Simulation summary

Al on Pt's site in a stack of monoclinic HfO2(010) between Pt(111) electrodes, in the electrode's outer plane at interface 1, at a site bonded to 1 O + 9 Pt, 9.4×10¹³ per cm² by r2SCAN (remark: one site in one model) -> nearest-neighbour distance of the Al atom (Al–O) 1.81 angstrom, q$_B$(Al), the net Bader charge 2.28 e